| compound | space group | method | remark | result |
|---|---|---|---|---|
| Sb2TeS5 | P21/m | r2SCAN+rVV10 | - | average volume per atom 28 Å^3/atom |
| Gd₄O₇Pd | #2 | r2SCAN | the magnetic order is undecided | total magnetic moment per atom 0.6 μ_B/atom |